DFT results

Formula; Space group; System; Functional; Remark; Result
Zr2C; No. 12; Cl_{C}, site fraction 1/12; PBEsol; -; DOS near EF (about ±0.4 eV) 0.598 states/eV per atom
W2B; I4/mcm; Se substituting for B, 1 in 8; LDA; -; DOS near EF (about ±0.4 eV) 0.563 states/eV per atom
Hf4GeC2Bi; No. 187; Sb_{Ge}, site fraction 1/4; vdW-DF3-opt1; -; DOS near EF (about ±0.4 eV) 0.433 states/eV per atom
TiNi6Ge; P4/mmm; -; r2SCAN; -; DOS near EF (about ±0.4 eV) 0.595 states/eV per atom
Fe4Pt2Pd5Ni5; No. 8; -; LDA; -; "DOS near EF (about ±0.4 eV) 0.977 states/eV per atom; spin polarization P close to the Fermi level -56.19 %; maximum site-projected spin moment 3.025 μB"
Cr5B2P; Fmmm; Sb substituting for Cr (9-fold site), 1 in 20; HSE06; -; DOS near EF (about ±0.4 eV) 0.568 states/eV per atom
Ra2VNbO6; No. 225; -; r2SCAN; not the ground state; "DOS near EF (about ±0.4 eV) 0.226 states/eV per atom; spin polarization P close to the Fermi level 99.54 %; maximum site-projected spin moment 1.607 μB"
BaPdN; No. 131; neutral V_{N}, periodic cell with 24 atoms; r2SCAN; -; DOS near EF (about ±0.4 eV) 0.520 states/eV per atom
Ni6Co5Al; No. 71; -; r2SCAN; -; "DOS near EF (about ±0.4 eV) 0.789 states/eV per atom; spin polarization P close to the Fermi level -63.63 %; maximum site-projected spin moment 1.986 μB"
Ti5VPb2O; No. 8; -; SCAN; -; DOS near EF (about ±0.4 eV) 0.850 states/eV per atom
Hf6CN5; No. 10; neutral O_{i}, periodic cell with 24 atoms; r²SCAN+rVV10; -; DOS near EF (about ±0.4 eV) 0.185 states/eV per atom
Au7Ag2; No. 162; -; HSE12; -; DOS near EF (about ±0.4 eV) 0.226 states/eV per atom
TaMo3Se6Te2; No. 187; -; r²SCAN+rVV10; -; DOS near EF (about ±0.4 eV) 0.263 states/eV per atom
B4NP2As; Cm; Si substituting for B (next to 3 As and 1 P), 1 in 16; GFN1-xTB (tight binding); -; DOS near EF (about ±0.4 eV) 0.116 states/eV per atom
Mn3AuN; No. 221; -; r2SCAN; not the ground state; "DOS near EF (about ±0.4 eV) 0.257 states/eV per atom; spin polarization P close to the Fermi level -19.46 %; maximum site-projected spin moment 3.467 μB"
MgTi2Rh3; P4/mmm; Pd substituting for Rh (next to 4 Mg, 6 Rh and 4 Ti), 1 in 12; r²SCAN+SOC; -; DOS near EF (about ±0.4 eV) 0.793 states/eV per atom